DFT results

With r2SCAN+rVV10, we obtain for a copper substitutional on aluminum in Al4Sb3As (P-43m) (ordered alloy) (remark: this charge state isn't settled) a Bader charge of the Cu atom (defect charge 0) of 0.11 e.
Calculations on a copper substitutional on molybdenum in hexagonal MoTe2 with r2SCAN+rVV10 yield a Bader charge of the Cu atom (defect charge -2) of 0.11 e.
Calculations on a copper substitutional on tantalum in ferroelectric TaLiO3 (R3c) with DFT-r2SCAN (remark: this charge state isn't settled) yield a Bader charge of the Cu atom (defect charge +4) of 1.45 e.